ScInAl₂N₄ in P4mm
functional: DFT-PBEsol
remark: doubtful
⟨ε_∞⟩: 8.458
isotropically averaged refractive index n(λ → ∞): 2.908